Simulation summary

Formula & Symmetry & System & Functional & Average volume per atom [Å3/atom] \\
\hline
C$_{8}$H$_{6}$O$_{2}$ & #14 & - & rVV10 & 9.9 \\
Pb$_{3}$CdSSe$_{3}$ & #99 & +1% biaxial strain in the (001) plane & WC & 27.3 \\